Simulation summary

crystal, method, remark, result
HgCdO2(100)/TbNiSb(110) junction, r²SCAN+rVV10, -, work of separation 2.22 J/m²; shortest distance across 2.01 Å; interface dipole 1.10 eV
CoPt(001)/Rb2PtC2(10-10) junction, r²SCAN+rVV10, this method failed a lab check: work of separation, work of separation 0.624 J/m²
Se(10-10)/cubic ZrO2(110) junction, r²SCAN+rVV10, -, work of separation 0.522 J/m²; shortest distance across 2.54 Å; interface dipole 0.499 eV
"CuAl2(101)/K2HgO2(101) junction, coincidence cell 3", r²SCAN+rVV10, this method failed a lab check: work of separation, work of separation 1.04 J/m²
"HfH2(101)/Au(111) junction, coincidence cell 2", r²SCAN+rVV10, -, work of separation 2.31 J/m²; shortest distance across 2.28 Å; contact potential -1.37 eV
CoAl(110)/Sb(0001) junction, r²SCAN+rVV10, -, work of separation 1.61 J/m²; shortest distance across 2.43 Å; contact potential 0.721 eV
Ru(0001) on top of TiO2(110) (brookite structure), r²SCAN+rVV10, this method failed a lab check: a work of adhesion's change between two substrates, work of separation 1.46 J/m²; work of adhesion (at most twice the metal's surface energy) 1.46 J/m²; contact angle 123 degrees
BaMoO4(101)/Sb2Te3(0001) junction, r²SCAN+rVV10, -, work of separation 0.280 J/m²; shortest distance across 3.25 Å; interface dipole -0.479 eV
P-3m1 ZrSe2(0001) on P-3m1 Mg3Sb2(0001), r²SCAN+rVV10, -, work of separation 0.533 J/m²; shortest distance across 2.79 Å; interface dipole 1.51 eV
Li(110)/NdZn(110) junction, r²SCAN+rVV10, -, work of separation 1.32 J/m²; shortest distance across 2.69 Å; contact potential -0.00571 eV
Mo(110) on top of K-ended KMgF3(001) (cubic perovskite type), r²SCAN+rVV10, this method failed a lab check: a work of adhesion's change between two substrates, work of separation 0.300 J/m²; work of adhesion (at most twice the metal's surface energy) 0.305 J/m²; contact angle 155 degrees
ZrMo2O8(001)/GaAs(110) junction, r²SCAN+rVV10, -, work of separation 0.519 J/m²; shortest distance across 1.99 Å; interface dipole 0.0560 eV